Computed values

We ran PBEsol on a neutral Mn-on-As antisite in RbMnAs (P4/nmm, No. 129) (24-atom supercell) (remark: doubtful: this method may have relaxed the cell to another structure than the given one) and found that its DOS near EF (about ±0.4 eV) is 0.681 states/eV per atom, its DOS spin polarization near EF is 7.20 %, its net magnetic moment of the simulation cell (spin only) is 1.97 Bohr magnetons and its max. atomic spin moment ms is 3.227 Bohr magnetons.